Simulation summary

r2SCAN on HSE06 geometries predicts that a complex of hafnium-site tantalum and nitrogen in an interstitial position in monoclinic HfO₂ (P2₁/c) (charge +1, spin 1/2, about C1 symmetry, nucleus: O with 1 Ta at 2.00 Å and 2 Hf at 2.09 to 2.14 Å, 2.93 Å from the atom with the most spin) (remark: this charge is never the stable one; in a test radical the isotropic part was over 25% off the all-electron value) has a ¹⁷O A_iso of -5.48 MHz and a ¹⁷O anisotropic HFCC A_aniso (A∥ = A_iso + 2A_aniso) of -3.52 MHz. DD-PBE0 on HSE06 geometries predicts that a complex of oxygen-site fluorine and oxygen-site nitrogen in alpha-Al₂O₃ (R3̄c) (charge +1, spin 1/2, about C1 symmetry, nucleus: O with 4 Al at 1.87 to 1.97 Å, 2.65 Å from the atom with the most spin) has a ¹⁷O A_iso of -5.22 MHz, a ¹⁷O anisotropic HFCC A_aniso (A∥ = A_iso + 2A_aniso) of -3.41 MHz, a ¹⁷O quadrupolar coupling constant CQ of 2.51 MHz and an atomic spin population (Voronoi partitioning) of 0.017 electrons. PBEsol on HSE06 geometries predicts that a complex of oxygen-site carbon and zirconium-site tantalum in monoclinic ZrO₂ (charge 0, spin 1/2, on the O site with 4 Zr at a mean 2.21 Å, about C1 symmetry, nucleus: O with 3 Zr at 2.15 to 2.30 Å and 1 Ta at 2.28 Å, 2.63 Å from the atom with the most spin) (remark: this charge is never the stable one) has a ¹⁷O A_iso of -13.8 MHz, a ¹⁷O anisotropic HFCC A_aniso (A∥ = A_iso + 2A_aniso) of -5.29 MHz, a ¹⁷O quadrupolar coupling constant CQ of -1.54 MHz and an atomic spin population (Voronoi partitioning) of 0.035 electrons. PBEsol on HSE06 geometries predicts that hafnium-site cobalt in HfZrO₄ (Pc) (polar orthorhombic phase, Hf and Zr in alternate (001) planes, charge +1, spin 1, about C1 symmetry, nucleus: O with 1 Co at 1.85 Å and 2 Zr at 2.09 to 2.21 Å, 1.85 Å from the atom with the most spin) (remark: a lower, rearranged state exists; the ground state is unsure; another electronic state than HSE06's) has a ¹⁷O A_iso of -5.04 MHz, a ¹⁷O anisotropic HFCC A_aniso (A∥ = A_iso + 2A_aniso) of -7.26 MHz, a ¹⁷O quadrupolar coupling constant CQ of -6.48 MHz and an atomic spin population (Voronoi partitioning) of 0.063 electrons.